DFT results

Task: estimate the DFT (r2SCAN) result for Ca<sub>2</sub>PdPtGe<sub>4</sub> (Amm2).
Answer: Pd–Ge nearest-neighbor distance 2.60 Å, Pt–Ge nearest-neighbor distance 2.60 Å, Ca–Pd nearest-neighbor distance 2.96 Å and Ca–Pt nearest-neighbor distance 2.96 Å

Task: estimate the r²SCAN+rVV10 result for C17H11Cl2N3O (P-1).
Answer: C–H nearest-neighbor distance 1.08 Å, C–O nearest-neighbor distance 1.23 Å, C–N nearest-neighbor distance 1.32 Å, nearest-neighbour spacing d(C–C) 1.35 Å and C–Cl nearest-neighbor distance 1.73 Å

Task: estimate the r²SCAN+rVV10 result for C<sub>4</sub>H<sub>11</sub>NO<sub>2</sub> (P2<sub>1</sub>/c).
Answer: H–O nearest-neighbor distance 0.99 Å, H–N nearest-neighbor distance 1.02 Å, C–H nearest-neighbor distance 1.09 Å and C–N nearest-neighbor distance 1.47 Å

Task: estimate the r²SCAN+rVV10 result for Sr<sub>6</sub>SbS<sub>4</sub> (Cmcm).
Answer: Sr–S nearest-neighbor distance 2.94 Å and Sr–Sb nearest-neighbor distance 3.28 Å

Q: What does DFT (r2SCAN) give for Co<sub>3</sub>Ir (Pmm2)?
A: The nearest-neighbour spacing d(Co–Co) is 2.48 Å and the Co–Ir nearest-neighbor distance is 2.54 Å.

Task: estimate the DFT (r2SCAN) result for PdPtAl (P6<sub>3</sub>/mmc).
Answer: Pd–Al nearest-neighbor distance 2.47 Å and nearest-neighbour spacing d(Pt–Pt) 2.75 Å

Task: estimate the DFT (r2SCAN) result for Tb<sub>3</sub>Rh<sub>3</sub>Ga<sub>8</sub> (Immm).
Answer: Rh–Ga nearest-neighbor distance 2.53 Å, Tb–Rh nearest-neighbor distance 2.96 Å and Tb–Ga nearest-neighbor distance 3.03 Å

Q: What does r²SCAN+rVV10 give for K<sub>2</sub>NaTlBr<sub>6</sub> (P2<sub>1</sub>/c)?
A: The Tl–Br nearest-neighbor distance is 2.74 Å, the Na–Br nearest-neighbor distance is 2.88 Å and the K–Br nearest-neighbor distance is 3.25 Å.